Simulation summary

Q: What does DFT (PBEsol) give for the band of the umbrella of SiH3 bonded to Si (one mode per cell) at the reacting site before the step Si2H5* → SiH* + SiH4(g) (at two bonded surface atoms (Si-Si2H5 and Si-H)) on (110)-oriented silicon with hydrogen surface termination outside the reaction site (1.3 nm² supercell)?
A: The harmonic wavenumber is 813 1/cm.

Q: What does scalar-relativistic PBE0 give for a single gas-phase pair of neutral S and Sr atoms (lowest-energy spin-unrestricted solution found) (remark: unlike r2SCAN's)?
A: The net number of unpaired electrons at 1.2 Å is 0.00.

Q: What does PBE0-D3(BJ)//ωB97X-D3(BJ) give for F atom loss from gaseous CoH2F to form CoH2 (remark: not checked against measurements; a ground state's spin is unsure; a species has a lower, rearranged form)?
A: The energy required to break the bond at T = 0 K is 2.99 eV.

Task: estimate the ωB97M-V without VV10//ωB97X-D3(BJ) result for gaseous WF5(NEt2) (name: (diethylamido)pentafluorotungsten).
Answer: μ_tot 5.80 D

Task: estimate the harmonic transition-state theory on RPBE//rev-vdW-DF2 result for the reaction AlH2I* → AlH2* + I* on Al/Ir-terminated IrAl(110) (remark: the barrier may be far too high, as the path may not begin at the reactant's lowest pose; the saddle is mainly another motion than the bond's breaking).
Answer: reactive sticking coefficient at 300 °C (log10) 0.0

Q: What does ωB97M(2)//PBE0-D3(BJ) give for the gas-phase reaction Ir(acac)3 → Ir(acac)2(CH3) + CH3C(O)CHCO (acac: acetylacetonate) (remark: not checked against measurements)?
A: The Δ_rH(298 K) is 227.0 kJ mol⁻¹.

Task: estimate the HSE06 hybrid DFT result for wurtzite ZnO:Si with 2.08% cation-site substitution and 2.08% of cation sites vacant for charge compensation (unstressed, disorder represented by a single Zn46SiO48 quasirandom cell) (remark: the same calculation in r2SCAN+rVV10 missed its lab check).
Answer: high-frequency relative permittivity ε_∞ perpendicular to c 3.65 and ε∞ (E ∥ c) 3.71

Task: estimate the ωB97X-D3(BJ) result for gaseous AlMe(SiMe3)⁺ (singlet, cation of: methyl(trimethylsilyl)aluminium).
Answer: distance between the central Al atom and a coordinating C atom 1.912 Å, distance between the aluminum and silicon atoms 2.480 Å and ∠C–Al–Si 180 degrees